Within PBE, ZnLiCsF4 (P4/mmm) is found to have an electron effective mass m* of 0.54 m_0. InSbCl3I3 (P3) was studied in RPBE+D3, where its electron effective mass m* equals 0.78 m_0. HgZnMg2STe3 (Pmm2) (+1% biaxial strain in the (001) plane) was studied in GLLB-SC, where its electron effective mass m* equals 0.15 m_0. GaAl2InSe6 (Cm) was studied in PBE (remark: doubtful), where its electron effective mass m* equals 0.18 m_0. Within LDA, Ga2TlP3 (I-4m2) is found to have an electron effective mass m* of 0.04 m_0. GeSi2O6 (C2) (+2.4% uniaxial strain along [001]) was studied in PBE, where its electron effective mass m* equals 0.54 m_0. Within PBEsol, Al2TaNbO8 (Pnc2) (+1.5% biaxial strain in the (100) plane) is found to have an electron effective mass m* of 1.03 m_0. Within mBJ, Al2GaIn2N5 (R3m) is found to have an electron effective mass m* of 0.22 m_0. AlInSc2N4 (C2/m) was studied in PBE (remark: doubtful), where its electron effective mass m* equals 0.64 m_0. zinc-blende AlP (F-43m) (+0.75% shear strain between [110] and [001]) was studied in r2SCAN (remark: doubtful), where its electron effective mass m* equals 0.32 m_0. Within PBE, SnCdO3 (C2/m) (-3% biaxial strain in the (001) plane, other dimensions held) is found to have an electron effective mass m* of 0.19 m_0. Within PBE, SnHfSi2O8 (P2) (-1% biaxial strain in the (010) plane) is found to have an electron effective mass m* of 0.47 m_0. SnAl2HfO6 (P4/mmm) was studied in PBEsol, where its electron effective mass m* equals 0.47 m_0. Within mBJ, SnGeS4 (P-3m1) (+3.38% shear strain between [11-20] and [0001]) (remark: doubtful) is found to have an electron effective mass m* of 0.50 m_0. Sc2GeSiO7 (Cm) (+0.8% biaxial strain in the (001) plane) was studied in r2SCAN+rVV10, where its electron effective mass m* equals 2.08 m_0. Within PBE, Al2BeO4 (Pnma) (+2.25% shear strain between [001] and [100]) is found to have an electron effective mass m* of 0.42 m_0. Within r2SCAN+rVV10, Pb3SeO6 (Cmcm) is found to have an electron effective mass m* of 0.57 m_0. Within rSCAN, TiZrS4 (P-4m2) is found to have an electron effective mass m* of 0.19 m_0. Within PBEsol, HgZn5STe5 (Cm) is found to have an electron effective mass m* of 0.08 m_0. vacancy-ordered double perovskite PtRb2Br6 (on the lattice of K2PtBr6) was studied in PBEsol, where its electron effective mass m* equals 0.39 m_0. Within PBE, TiZrBa2O6 (P4/mmm) (+1.5% biaxial strain in the (001) plane) (remark: doubtful) is found to have an electron effective mass m* of 0.70 m_0. Within LDA, Hf3Ag2La2O10 (I4/mmm) (on the lattice of La2Ag2Ti3O10) is found to have an electron effective mass m* of 0.63 m_0. Within PBEsol, Ga2AlP2As (P3m1) is found to have an electron effective mass m* of 0.36 m_0. Within GLLB-SC, CdZnS2 (P-4m2) (+2% uniaxial strain along [110], other dimensions held) is found to have an electron effective mass m* of 0.19 m_0.